According to r2SCAN+rVV10//rev-vdW-DF2, the reaction CHOH* → HCO* + H* on Al/Rh-terminated RhAl(110) (remark: not checked against measurements) has a ΔEr (each adsorbed species calculated separately) of -0.82 eV.
According to transition-state theory on r2SCAN+rVV10, the reaction Mo(CO)6 → Mo(CO)5* + CO at a full inhibitor layer of butanoic acid (bound by nPrCOOH + OH* → C4H7O2* + H2O; 4.5 per nm²), less one molecule per cell, on amorphous Al2O3 with 7.2 OH/nm² (1.11 nm² cell, gas at 10 Pa) (remark: not checked against measurements; an unconfirmed saddle; one patch of a glass that a learned potential made; the reference layer relaxed to a lower form; the slab has a lower form; with estimated vibrations) has a log10(r_net / s⁻¹) per site at 150 °C, competing reactions neglected of -14.7, a log10(r_net / s⁻¹) per site at 250 °C, competing reactions neglected of -12.1 and a log10(r_net / s⁻¹) per site at 350 °C, competing reactions neglected of -10.4.